Simulation summary

GGA-PBEsol gives Ba1 O6 Pb2 Zn3 [No. 5] (remark: doubtful: the cell and its end members may not have kept one structure) an alloy formation enthalpy from the P3121 parent compounds BaZnO2 and PbZnO2 of -5.521 meV/atom.